DFT results

When the reaction O-H* + Ru(EtCp)(NC4H4) → O-Ru(EtCp)* + pyrrole (Ru(EtCp)(NC4H4) = (ethylcyclopentadienyl)(pyrrolyl)ruthenium) on a-SiO2 with an OH site density of 4.1 sites/nm² (1.45 nm² cell, gas at 10 Pa) is calculated with transition-state theory on HSE06-D3(BJ)//r2SCAN+rVV10 (remark: r2SCAN+rVV10 missed its lab check on sticking probabilities; a lower path may exist; an upper limit; one patch of a glass that a learned potential made; the slab has a lower form), the log10 of the net rate per site in s⁻¹, ignoring competing reactions (150 °C) is -5.8, the log10 of the net rate per site in s⁻¹, ignoring competing reactions (250 °C) is -1.4, the log10 of the net rate per site in s⁻¹, ignoring competing reactions (350 °C) is -0.3 and the log10 of the net rate per site in s⁻¹, ignoring competing reactions (450 °C) is 0.0.